{"formula": "interfacial Ti in the Mo(110)/Ta-TaN(0001) coincidence interface (Ta-terminated TaN, WC structure type)", "case": "ground-state solute site, one solute per 1.05 nm² of interface, lattice-matched at 15:14 surface cells with a 0.4° twist, TaN strained by 1.4% and -0.7%", "xc": "r2SCAN", "remark": "an idealized interface, with no sites tried inside the TaN", "closest Ti-Mo separation at the solute atom [Å]": 2.67, "Bader charge of solute Ti [e]": 1.21, "atomic magnetic moment of the Ti solute, Hirshfeld partitioning [Bohr magnetons]": 0.00, "V_Vor(Ti solute) [Å3]": 15.8}
{"formula": "SnCl4 adsorbed on a free monolayer of MoS2", "case": "coverage 0.72 per nm², intact", "xc": "ωB97M-V//r2SCAN+rVV10", "remark": "not checked against measurements", "Ead (negative values indicate attraction to the surface) [eV]": -0.52}